Calculated properties

compound; system; functional; remark; result
GaAs; Taᵢ, net spin 2 μB at charge +1 and 1 μB at charge 0; HISS; such values missed their lab check; "Franck–Condon shift dFC in charge state +1, from the geometry of charge state 0 0.22 eV; Huang–Rhys factor in charge state +1, starting from the geometry of charge state 0 19; effective vibrational energy ħΩ of the charge +1 state along the +1/0 configuration coordinate 11 meV; Franck–Condon shift dFC in charge state 0, from the geometry of charge state +1 0.21 eV; Huang–Rhys factor in charge state 0, starting from the geometry of charge state +1 16; effective vibrational energy ħΩ of the charge 0 state along the +1/0 configuration coordinate 12 meV"
hydroxylated monoclinic ZrO₂(001) surface bearing 7.5 bridging OH/nm², after 7.5 OH/nm² were substituted by Cl; 1.07 nm² cell; HSE06//r²SCAN+rVV10; -; "valence band edge of the top half of the slab, referenced to the vacuum level -8.35 eV; CBM of the slab's upper half vs. vacuum -3.49 eV"